Computed values

* a vacancy of O at the 180° domain wall on (010) in polar orthorhombic (Pca21) HfO2, with the tetragonal pattern reversed and the polar layers in register, which is locally Pbca, charge +2, defect at (0.25, 0.25, 0.25) of the non-polar parent's cell, 4-fold O site, one defect per 53 Å² of wall, wall moving with oxygen crossing the cation plane: LDA on r2SCAN+rVV10 geometries (remark: not checked against measurements) E_b of the pristine domain wall (same wall area) 0.840 eV
* vacant O site at the 180° domain wall lying in the (010) plane of the polar o-phase (Pca2₁) of Hf0.5Zr0.5O2, with the tetragonal pattern kept and the polar layers in register, cations ordered in planes that alternate along c, charge +2, defect at (0.25, 0.75, 0.25) of the non-polar parent's cell, 3-fold O site, one defect per 53 Å² of wall, wall moving with oxygen staying in its cation tetrahedron: LDA on r2SCAN+rVV10 geometries (remark: not checked against measurements) E_b of the pristine domain wall (same wall area) 0.080 eV
* Y_Hf–V_O pair at the 180° (010) DW in polar o-phase Hf0.5Zr0.5O2 (Pca2_1), with the tetragonal pattern kept and the polar layers in register, cations ordered in planes that alternate along c, charge +1, defect at (0, 0, 0) and (0.25, -0.25, -0.25) of the non-polar parent's cell, 3-fold O site, one defect per 53 Å² of wall, wall moving with oxygen staying in its cation tetrahedron: r2SCAN+rVV10 (remark: not checked against measurements) E_b of the pristine domain wall (same wall area) 0.141 eV